Simulation summary

β-gallium monoselenide [No. 194], sheet, number of layers: 1 | LDA | ionization energy: 6.08 eV; vs expt.: GaSe (phase not stated): ionisation energy = 5.4 eV
In6P3SbAs2 [P31m], (10-10) surface, 6.4 Å film | PBE+D3(BJ) | ionization energy: 5.04 eV
GaAlNP [No. 156], (11-20) slab, 10.6-Å-thick slab | LDA | ionization energy: 5.24 eV
indium monoantimonide-I, (110) slab, 9.2-Å-thick slab | WC | ionization energy: 4.47 eV; vs expt.: ionisation energy = 4.84 eV (single crystal, (110) face, 1x1 surface)
LiVF4 [I41/a], (110) surface, 5.1 Å film | PBEsol | ionization energy: 5.17 eV
Bi2Sb2SeTe5 [P2/m], sheet, 1 layer | HSE06 | ionization energy: 5.41 eV
CdZnCl4 [C2/m], sheet, 3 layers | PBE+D3(BJ) | ionization energy: 7.79 eV
Sn3S2Se4 [No. 8], sheet, 2-layer-thick film | LDA (remark: doubtful) | ionization energy: 5.91 eV
InGaPSb [No. 160], (11-20) slab, 4.2-Å-thick slab | LDA | ionization energy: 5.30 eV
SiO2, (100) film, about 8 Å thick, with S for the outermost O | PBE | ionization energy: 4.33 eV
indium gallium selenide (InGa3Se4) [No. 8], sheet, number of layers: 1 | HSE06@PBE (remark: doubtful) | ionization energy: 6.31 eV
Zn2PBr [No. 160], sheet, number of layers: 1 | PBE+rVV10L (remark: doubtful) | ionization energy: 4.10 eV
beta-gallia [No. 12], (100) slab, 12.1-Å-thick slab | PBE | ionization energy: 7.03 eV
SrCuSb [P63/mmc], (11-20) surface, 4.5 Å film | WC | ionization energy: 3.66 eV
4H-SnS2 [P63mc], sheet, 2 layers | PBE+D3(BJ) | ionization energy: 6.72 eV; vs expt.: SnS2 (P-3m1): ionisation energy = 6.54 eV
WMoS2Se2 [No. 6], sheet, 3-layer-thick film | PBE+D3(BJ) (remark: doubtful) | ionization energy: 5.77 eV